At the HSE level, MgBeSe2 (#122) shows a calculated bandgap of 3.6 eV.
According to r²SCAN, Sr2RhSe3F (Pnma) has a cell volume per atom of 23 Å^3/atom.
At the r²SCAN+rVV10 level, MgCoSb2 (#143) shows a cell volume per atom of 23 Å^3/atom.
According to r²SCAN, CoSe2 (#62) (remark: the magnetic order is undecided) has a magnetic moment per atom of 0.1 μB/atom.